compound & symmetry & method & small-sphere absorption in water over the 400–700 nm range [μm²/μm³] & small-sphere absorption in water over the 700–1350 nm range [μm²/μm³] \\
\hline
monoclinic Au2Ho7Te2 & C2/m & r²SCAN & 24 & 6.4 \\